| formula | space group | theory | result |
|---|---|---|---|
| orthorhombic CsAsH2 | Pmmn | r²SCAN+rVV10 | 5p-projected electron count per Cs site in the occupied bands 6.0; centre of gravity of the occupied Cs 5p states with respect to the top of the valence band -8.80 eV; 4s-projected electron count per As site in the occupied bands 1.6; centre of gravity of the occupied As 4s states with respect to the top of the valence band -10.12 eV; 4p-projected electron count per As site in the occupied bands 4.0; centre of gravity of the occupied As 4p states with respect to the top of the valence band -2.23 eV |
| Sr2Ag4Ga3Sn | P-4m2 | r²SCAN | 5s-projected electron count per Sn site in the occupied bands 1.5; normalized first moment of the occupied Sn 5s projected density of states about EF -7.36 eV; 5p-projected electron count per Sn site in the occupied bands 3.1; normalized first moment of the occupied Sn 5p projected density of states about EF -2.72 eV |
| orthorhombic ZnBa4Si3 | Pmm2 | r²SCAN | 5p-projected electron count per Ba site in the occupied bands 6.0; normalized first moment of the occupied Ba 5p projected density of states about EF -14.08 eV; 3d-projected electron count per Zn site in the occupied bands 10; normalized first moment of the occupied Zn 3d projected density of states about EF -7.18 eV; 3p-projected electron count per Si site in the occupied bands 3.8; normalized first moment of the occupied Si 3p projected density of states about EF -1.90 eV |
| orthorhombic Ga8Co2Eu | Pbam | r²SCAN | 4s-projected electron count per Ga site in the occupied bands 1.0; normalized first moment of the occupied Ga 4s projected density of states about EF -6.70 eV; 4p-projected electron count per Ga site in the occupied bands 2.0; normalized first moment of the occupied Ga 4p projected density of states about EF -4.11 eV |
| Ni2Be4Si | P63mc | r²SCAN | 3d-projected electron count per Ni site in the occupied bands 8.8; normalized first moment of the occupied Ni 3d projected density of states about EF -3.16 eV; 3p-projected electron count per Si site in the occupied bands 2.6; normalized first moment of the occupied Si 3p projected density of states about EF -5.73 eV |
| MoNiIr | Imm2 | r²SCAN | 4d-projected electron count per Mo site in the occupied bands 5.2; normalized first moment of the occupied Mo 4d projected density of states about EF -3.11 eV; 3d-projected electron count per Ni site in the occupied bands 8.8; normalized first moment of the occupied Ni 3d projected density of states about EF -1.85 eV; 5d-projected electron count per Ir site in the occupied bands 7.9; normalized first moment of the occupied Ir 5d projected density of states about EF -3.54 eV |
| trigonal LaPbKBr6 | P-31c | r²SCAN+rVV10 | 4f-projected electron count per La site in the occupied bands 0.2; centre of gravity of the occupied La 4f states with respect to the top of the valence band -0.89 eV; 4p-projected electron count per Br site in the occupied bands 5.5; centre of gravity of the occupied Br 4p states with respect to the top of the valence band -1.26 eV |
| monoclinic In4ZnLa | P2_1/m | r²SCAN | 5s-projected electron count per In site in the occupied bands 1.2; normalized first moment of the occupied In 5s projected density of states about EF -5.45 eV; 5p-projected electron count per In site in the occupied bands 2.1; normalized first moment of the occupied In 5p projected density of states about EF -3.27 eV |
| Zr3SbN | Cmcm | r²SCAN | 2p-projected electron count per N site in the occupied bands 4.1; normalized first moment of the occupied N 2p projected density of states about EF -4.99 eV |
| orthorhombic Al2GaRh2NiTi3 | Amm2 | r²SCAN | 4s-projected electron count per Ga site in the occupied bands 1.2; normalized first moment of the occupied Ga 4s projected density of states about EF -7.06 eV; 4p-projected electron count per Ga site in the occupied bands 2.5; normalized first moment of the occupied Ga 4p projected density of states about EF -3.20 eV; 3p-projected electron count per Al site in the occupied bands 2.4; normalized first moment of the occupied Al 3p projected density of states about EF -3.17 eV |
| tetragonal Ag2LiPO4 | I-4 | r²SCAN | 4d-projected electron count per Ag site in the occupied bands 9.9; centre of gravity of the occupied Ag 4d states with respect to the top of the valence band -1.71 eV; 3p-projected electron count per P site in the occupied bands 1.1; centre of gravity of the occupied P 3p states with respect to the top of the valence band -5.90 eV; 2p-projected electron count per O site in the occupied bands 5.1; centre of gravity of the occupied O 2p states with respect to the top of the valence band -3.65 eV |
| Sc2HfZr3N6 | C2/m | r²SCAN | 2p-projected electron count per N site in the occupied bands 4.2; normalized first moment of the occupied N 2p projected density of states about EF -5.02 eV |